Simulation summary

PBEsol ΔSCF on r²SCAN+rVV10 geometries run on clean (0001) face of Al2O3 in the alpha phase, surface Al atom (bonded to 3 O, and to Cl of the adsorbate; 0.5 Å above the adsorbate-free surface's top heavy atom) beside reacted SiCl4 (split into Cl3Si (on Al and O) and Cl (on Al)), surface coverage 0.73 nm⁻² (remark: its lab check passed, but had no case like this; its calibration, in a metal, may not carry over; other products may be lower) finished: Al 2p3/2 core-electron binding energy (CEBE) from the adsorbate-free substrate's vacuum level on a scale anchored to one measured line = 77.75 eV